[MS-B86bl] Ru4Ir4Co, (100) film, about 8 Å thick (on the ordered crystal's own axes): density of states within about 0.2 eV of the Fermi energy = 1.223 states/eV per atom, spin polarization P close to the Fermi level = -4.34 %, largest atomic spin magnetic moment = 1.515 μB
[r2SCAN] Ta5W4Zn (P4/mmm): density of states within about 0.2 eV of the Fermi energy = 0.642 states/eV per atom
[r2SCAN] ScAuAg, (110)-oriented film, thickness: approx. 7 Å: density of states within about 0.2 eV of the Fermi energy = 0.648 states/eV per atom
[HSE06] Au2Ag7 (P-62m), (10-10) surface, 20.6 Å film: density of states within about 0.2 eV of the Fermi energy = 0.244 states/eV per atom
[r2SCAN] Y5Te, (110)-oriented film, ~13 Å thick, outermost Y replaced by Lu: density of states within about 0.2 eV of the Fermi energy = 1.283 states/eV per atom
[HISS] TaRh2 (001) surface (Cmcm, #63), 7.8 Å thick film: density of states within about 0.2 eV of the Fermi energy = 0.490 states/eV per atom
[PBEsol] Sr3Ga4 (Immm): density of states within about 0.2 eV of the Fermi energy = 0.679 states/eV per atom
[HSE06] Ca2RhAl3 (10-10) surface (P6_3/mmc, #194), 14.4 Å thick film: density of states within about 0.2 eV of the Fermi energy = 0.407 states/eV per atom
[r2SCAN+rVV10] Pd2Ni2AgIn5 (P3m1), (11-20) surface, 4.4 Å film: density of states within about 0.2 eV of the Fermi energy = 0.577 states/eV per atom
[HSE06] PdNi3B2 (110) surface (Fmm2, #42), 3.7 Å thick film (remark: doubtful: the cells may differ in a second way, such as a distortion that only some of them made, so their differences needn't come from the stated change): density of states within about 0.2 eV of the Fermi energy = 0.449 states/eV per atom
[PBEsol] Pt2AuAg3 (0001) surface (P-3m1, #164), 21.2 Å thick film (remark: doubtful): density of states within about 0.2 eV of the Fermi energy = 0.331 states/eV per atom
[r2SCAN] TiIr4Al5 (P4/mmm, #123): density of states within about 0.2 eV of the Fermi energy = 0.258 states/eV per atom
[PBEsol] Ti5Nb2 (001) surface (C2/c, #15), 5.4 Å thick film (remark: doubtful: the cells may differ in a second way, such as a distortion that only some of them made, so their differences needn't come from the stated change): density of states within about 0.2 eV of the Fermi energy = 1.437 states/eV per atom
[TM] TiNb2 (I4/mmm): density of states within about 0.2 eV of the Fermi energy = 1.830 states/eV per atom, ⟨v_F⟩ = 3.087 10⁵ m/s
[HSE06] Pd4NiAl5 (110) surface (P4/mmm, #123), 8.5 Å thick film: density of states within about 0.2 eV of the Fermi energy = 0.321 states/eV per atom
[r2SCAN] Ca5Mg (11-20) surface (P-6m2, #187), 7.6 Å thick film (remark: doubtful): density of states within about 0.2 eV of the Fermi energy = 1.064 states/eV per atom
[r2SCAN+SOC] Zr4Ru (I4/m), (100) surface, 11.7 Å film: density of states within about 0.2 eV of the Fermi energy = 1.095 states/eV per atom
[PBEsol] TaNb2W8 (100) surface (C2/m, #12), 7.8 Å thick film: density of states within about 0.2 eV of the Fermi energy = 0.947 states/eV per atom
[r2SCAN] CaMgAu4In2 (R-3m), (11-20) surface, 7.1 Å film: density of states within about 0.2 eV of the Fermi energy = 0.365 states/eV per atom
[r2SCAN+SOC] HfPd2In (P4/mmm, #123): density of states within about 0.2 eV of the Fermi energy = 0.457 states/eV per atom, ⟨v_F⟩ = 4.537 10⁵ m/s
[HISS] Hf5Ru4Co (P4/mmm, #123): density of states within about 0.2 eV of the Fermi energy = 0.182 states/eV per atom
[r2SCAN+SOC] Ta4Al2CN (11-20) surface (P-3m1, #164), 4.5 Å thick film: density of states within about 0.2 eV of the Fermi energy = 0.439 states/eV per atom
[HSE06] TiVWMn (110) surface (F-43m, #216), 4.2 Å thick film: density of states within about 0.2 eV of the Fermi energy = 0.768 states/eV per atom
[PBEsol] Ti2ZnN, (10-10)-oriented film, ~13 Å thick, outermost Ti replaced by Hf: density of states within about 0.2 eV of the Fermi energy = 0.576 states/eV per atom